With ωB97M-V without VV10//ωB97X-D3(BJ), we obtain for gaseous SiH(OH)2 (name: hydridodihydroxosilicon) (remark: not checked against measurements) a mean static electronic polarizability of 6.00 Å³.
Calculations on gaseous SiMe2(vinyl) (name: dimethyl(vinyl)silicon) with ωB97M-V without VV10//ωB97X-D3(BJ) (remark: not checked against measurements) yield a mean static electronic polarizability of 12.9 Å³.
Calculations on gaseous CCl2BrI (name: bromodichloroiodomethane) with ωB97M-V without VV10//ωB97X-D3(BJ) (remark: not checked against measurements) yield a mean static electronic polarizability of 14.3 Å³.
With ωB97M-V without VV10//ωB97X-D3(BJ), we obtain for gaseous MoO2 (name: molybdenum dioxide) (remark: not checked against measurements) a mean static electronic polarizability of 7.73 Å³.
Calculations on gaseous TaCl4(OAc) (name: (acetato)tetrachlorotantalum) with ωB97M-V without VV10//ωB97X-D3(BJ) (remark: not checked against measurements) yield a mean static electronic polarizability of 19.4 Å³.
Calculations on gaseous AlI2 (name: aluminium diiodide) with ωB97M-V without VV10//ωB97X-D3(BJ) (remark: not checked against measurements) yield a mean static electronic polarizability of 15.8 Å³.
With ωB97M-V without VV10//ωB97X-D3(BJ), we obtain for gaseous ZrCpCl3 (name: trichloro(cyclopentadienyl)zirconium) (remark: not checked against measurements) a mean static electronic polarizability of 19.5 Å³.
Calculations on gaseous RhCp(chd) (name: (1,3-cyclohexadiene)(cyclopentadienyl)rhodium) with ωB97M-V without VV10//ωB97X-D3(BJ) (remark: not checked against measurements) yield a mean static electronic polarizability of 22.6 Å³.
With ωB97M-V without VV10//ωB97X-D3(BJ), we obtain for gaseous SnMe2Cl2 (name: dichlorodimethyltin) (remark: not checked against measurements) a mean static electronic polarizability of 13.8 Å³.
With ωB97M-V without VV10//ωB97X-D3(BJ), we obtain for gaseous ZnH(NH2) (name: amidohydridozinc) (remark: not checked against measurements) a mean static electronic polarizability of 5.46 Å³.
With ωB97M-V without VV10//ωB97X-D3(BJ), we obtain for gaseous GaClBr2 (name: dibromochlorogallium) (remark: not checked against measurements) a mean static electronic polarizability of 12.6 Å³.
With ωB97M-V without VV10//ωB97X-D3(BJ), we obtain for gaseous ZrCl4(py) (name: tetrachloro(pyridine)zirconium) (remark: not checked against measurements) a mean static electronic polarizability of 24.0 Å³.
Calculations on gaseous GaClI2 (name: chlorodiiodogallium) with ωB97M-V without VV10//ωB97X-D3(BJ) (remark: not checked against measurements) yield a mean static electronic polarizability of 16.8 Å³.
With ωB97M-V without VV10//ωB97X-D3(BJ), we obtain for gaseous As(vinyl)2 (name: divinylarsenic) (remark: not checked against measurements) a mean static electronic polarizability of 13.3 Å³.
With ωB97M-V without VV10//ωB97X-D3(BJ), we obtain for gaseous MoCpF2 (name: (cyclopentadienyl)difluoromolybdenum) (remark: not checked against measurements; a ground state's spin is unsure) a mean static electronic polarizability of 12.8 Å³.
With ωB97M-V without VV10//ωB97X-D3(BJ), we obtain for gaseous BMe(NH2)2 (name: diamino(methyl)borane) (remark: not checked against measurements) a mean static electronic polarizability of 6.97 Å³.
Calculations on gaseous SiH3(OiPr) (name: isopropoxysilane) with ωB97M-V without VV10//ωB97X-D3(BJ) (remark: not checked against measurements) yield a mean static electronic polarizability of 10.4 Å³.
Calculations on gaseous AlH(CF3) (name: hydrido(trifluoromethyl)aluminium) with ωB97M-V without VV10//ωB97X-D3(BJ) (remark: not checked against measurements) yield a mean static electronic polarizability of 7.91 Å³.
Calculations on gaseous TeH(OEt) (name: ethoxohydridotellurium) with ωB97M-V without VV10//ωB97X-D3(BJ) (remark: not checked against measurements) yield a mean static electronic polarizability of 10.8 Å³.
Calculations on gaseous MoI (name: molybdenum monoiodide) with ωB97M-V without VV10//ωB97X-D3(BJ) (remark: not checked against measurements) yield a mean static electronic polarizability of 13.1 Å³.
With ωB97M-V without VV10//ωB97X-D3(BJ), we obtain for gaseous Sb(SiH3)3 (name: tris(silyl)antimony) (remark: not checked against measurements) a mean static electronic polarizability of 20.2 Å³.
Calculations on gaseous GeMeI3 (name: triiodo(methyl)germane) with ωB97M-V without VV10//ωB97X-D3(BJ) (remark: not checked against measurements) yield a mean static electronic polarizability of 22.4 Å³.
With ωB97M-V without VV10//ωB97X-D3(BJ), we obtain for gaseous TaCl5(PMe3) (name: pentachloro(trimethylphosphine)tantalum) (remark: not checked against measurements) a mean static electronic polarizability of 26.8 Å³.
With ωB97M-V without VV10//ωB97X-D3(BJ), we obtain for gaseous SBr2 (name: sulfur dibromide) (remark: not checked against measurements) a mean static electronic polarizability of 9.98 Å³.